Computed values

Q: What does r²SCAN give for scandium indium nitride (Sc4In3N7) [R3m] (remark: doubtful: it includes the strain energy of another functional's geometry)?
A: The total energy with respect to the R-3m configuration with 14% unlike-atom pairs is 7.043 meV atom⁻¹.